Computed values

Calculations on the (11-20) surface of Mn2Fe5Co (P-6m2) (3.7 Å film) with HSE06 (remark: doubtful: the cells may differ in a second way, such as a distortion that only some of them made, so their differences needn't come from the stated change) yield a WF of 3.5 eV.
Calculations on monoclinic Co2Hf3Ge4 (C2/m, #12) with PBEsol+DMFT yield a maximum long-time d-shell magnetic moment in the paramagnetic phase of 0.251 μ_B and a max. d-shell μ_inst of 1.395 μ_B.
Calculations on the (100) face of tetragonal ScPtIn2 (I4/mmm, #139) (thickness t = 9.0 Å) with PBEsol yield a calculated band gap Eg of 0.0 eV.
Calculations on tetragonal PdNi4Cu4 (I4/mmm, #139) with r2SCAN+rVV10 yield a near-Fermi-level density of states (DOS, window half-width ≈ 0.2 eV) of 0.760 states/eV per atom, a near-EF spin polarization of -55.87 % and a largest local spin magnetic moment μ_spin of 0.572 μ_B.
Calculations on monoclinic HfTa5C6 (C2/m, #12) with r2SCAN+SOC yield a near-Fermi-level density of states (DOS, window half-width ≈ 0.4 eV) of 0.267 states/eV per atom.
With PBEsol, we obtain for the (101) face of tetragonal Cu2P (P4/nmm, #129) (thickness t = 12.2 Å) a near-Fermi-level density of states (DOS, window half-width ≈ 0.2 eV) of 0.318 states/eV per atom.
With r2SCAN, we obtain for the (001) face of orthorhombic HfZr2 (Cmcm, #63) (thickness t = 5.1 Å) a near-Fermi-level density of states (DOS, window half-width ≈ 0.2 eV) of 1.527 states/eV per atom.
With PET-OMat-S+D3(BJ) (machine-learned potential), we obtain for monoclinic SbS2 (C2/m, #12) a formation enthalpy of -0.3 eV atom⁻¹.